Simulation summary

When tetragonal Ir$_5$Rh$_3$ (P4/mmm, No. 123) is calculated with r²SCAN (remark: metallic, and in good metals electrons carry most of the heat), the B/G ratio is 1.63, the speed of longitudinal sound waves is 5.75 km s⁻¹, the sound velocity v$_T$ (shear mode) is 3.34 km s⁻¹, the mean sound speed is 3.70 km s⁻¹, the Debye characteristic temperature is 457 K and the minimum lattice thermal conductivity κ$_{min}$ is 1.2 W m⁻¹ K⁻¹.